Si-doped GaN (P63mc, 2.08% of Ga sites substituted, 9.2×10²⁰ cm⁻³), periodic neutral impurities, r2SCAN lattice of the undoped host, spin-orbit coupling neglected | TASK on r2SCAN geometries (remark: the same calculation in HSE06 missed its lab check) | rise of the absorption edge (undoped host with as many electrons in rigid bands): 1.313 eV | optical effective mass (undoped host with as many electrons in rigid bands): 0.406 m_e | unscreened plasma energy (undoped host with as many electrons in rigid bands): 1.76 eV
complex between the products RuO(NH2NH)F3 and HF of the gas-phase RuOF4 + N2H4 protolysis, spin singlet | ωB97M-V//ωB97X-D3(BJ) (remark: not checked against measurements; spin-contaminated) | enthalpy at 298 K relative to the separated reactants: -186.9 kJ/mol
amorphous InGaZnO4 with a low mass density of 5.53 g cm⁻³, O atom (neighbours Zn at 1.88 Å (which has 3 O), Ga at 1.89 Å (4 O), Zn at 2.07 Å (4 O), Zn at 2.09 Å (4 O); 2.21 Å from the defect) at an O vacancy (charge +2; the missing O was bonded to 2 Ga and 3 Zn; nearest metals Zn at 2.1 Å, Ga at 2.2 Å, Zn at 2.4 Å, Zn at 2.4 Å and Ga at 2.8 Å) | LAK on r2SCAN geometries (remark: such values missed their lab check; a learned potential made the glass; includes a lasting rearrangement of the glass) | quadrupole coupling C_Q of ¹⁷O: 1.73 MHz | field-gradient asymmetry η: 0.76
zinc-blende Si0.5Ge0.5, Rh at the Si position, ordered alloy, ground-state structure in each charge state | DD-r2SCAN (remark: the same atoms are lower as another defect; the spin is unsure; not checked against measurements) | relaxation volume (charge -1, Fermi level at the valence band top): -2.1 Å³ | relaxation volume (charge -1, Fermi level at the conduction band bottom): 0.6 Å³ | slope of the formation energy with tensile biaxial strain in the (001) plane (charge -1, Fermi level at the valence band top, minimum over orientations): -68 meV/% | slope of the formation energy with tensile biaxial strain in the (001) plane (charge -1, Fermi level at the valence band top, maximum over orientations): 56 meV/% | slope of the formation energy with tensile strain under uniaxial stress along [110] (charge -1, Fermi level at the valence band top, minimum over orientations): -123 meV/% | slope of the formation energy with tensile strain under uniaxial stress along [110] (charge -1, Fermi level at the valence band top, maximum over orientations): 57 meV/%